B3LYP-D4/C-PCM gives Si–Si bond breaking in SiH3–SiH3 by the F⁻ ion in aqueous medium, a molecular cluster model of silicon (2 further explicit waters, etchant at 1 mol/L, associative path) (remark: this method missed its lab check; rough, as its top isn't a saddle) a Gibbs energy change at 25 °C on going from the structure at the foot of the ωB97M-V barrier to the one at its top of 97.9 kJ mol⁻¹.

B3LYP-D4/C-PCM gives Si-N bond breaking by H2O (aqueous, Si3N4 cluster model Si(NH2)3-NH2) (1 further explicit water, in pure water, associative path) (remark: this method missed its lab check; ωB97M-V's Si-N barriers are far below those from measured etch rates) a Gibbs energy change at 25 °C on going from the structure at the foot of the ωB97M-V barrier to the one at its top of 92.4 kJ mol⁻¹.

B3LYP-D4/C-PCM predicts that Y–O bond cleavage in Y(OH)2(H2O)-OY(OH)2(H2O) (a cluster model of Y2O3) by F⁻ in aqueous solution (3 further explicit waters, etchant at 1 mol/L, a path on which the metal first binds the new group) (remark: this method missed its lab check; rough, as its top isn't a saddle; the metal has fewer neighbors than in many solids, so may react far more easily than its film; the metal may hold too few waters; ωB97M-V's barriers on metals are below measured ones; forms with a further bridge, which can be much lower, were left out) has a Gibbs energy change at 25 °C on going from the structure at the foot of the ωB97M-V barrier to the one at its top of 27.7 kJ mol⁻¹.

B3LYP-D4/C-PCM gives the aqueous cleavage of the Zr-N bond of ZrF3-NH2 (a cluster model of the oxidised surface of a nitride of Zr) by HF with H3O⁺ (3 further explicit waters, etchant at 1 mol/L, its parts already together, a path on which the metal first binds the new group) (remark: this method missed its lab check; the metal has fewer neighbors than in many solids, so may react far more easily than its film; the metal may hold too few waters; ωB97M-V's barriers on metals are below measured ones) a Gibbs energy change at 25 °C on going from the structure at the foot of the ωB97M-V barrier to the one at its top of 62.4 kJ mol⁻¹.

B3LYP-D4/C-PCM predicts that hydrolytic cleavage of the zinc–selenium bond of the ZnSe model compound Zn(OH)(H2O)2-SeH by H2O in an aqueous medium (3 further explicit waters, in pure water, hydrolysis) (remark: this method missed its lab check; the metal has fewer neighbors than in many solids, so may react far more easily than its film; the metal may hold too few waters; ωB97M-V's barriers on metals are below measured ones) has a Gibbs energy change at 25 °C on going from the structure at the foot of the ωB97M-V barrier to the one at its top of 56.8 kJ mol⁻¹.

B3LYP-D4/C-PCM gives Hf–O bond cleavage in Hf(OH)3-OHf(OH)3 (a cluster model of HfO2) by HF2⁻ in aqueous solution (3 further explicit waters, etchant at 1 mol/L, a path on which the metal first binds the new group) (remark: this method missed its lab check; the metal has fewer neighbors than in many solids, so may react far more easily than its film; the metal may hold too few waters; ωB97M-V's barriers on metals are below measured ones; forms with a further bridge, which can be much lower, were left out) a Gibbs energy change at 25 °C on going from the structure at the foot of the ωB97M-V barrier to the one at its top of 52.8 kJ mol⁻¹.

B3LYP-D4/C-PCM predicts that the aqueous cleavage of the Si-P bond of SiH2(OH)-PH2 (a cluster model of phosphorus-doped silicon) by NH2O⁻ (3 further explicit waters, etchant at 1 mol/L, associative path) (remark: this method missed its lab check) has a Gibbs energy change at 25 °C on going from the structure at the foot of the ωB97M-V barrier to the one at its top of 44.8 kJ mol⁻¹.

B3LYP-D4/C-PCM gives Si-N bond breaking by H2O (aqueous, Si3N4 cluster model SiF3-NHSiH3) (no further explicit waters, etchant at 1 mol/L, associative path) (remark: this method missed its lab check; ωB97M-V's Si-N barriers are far below those from measured etch rates) a Gibbs energy change at 25 °C on going from the structure at the foot of the ωB97M-V barrier to the one at its top of 110.0 kJ mol⁻¹.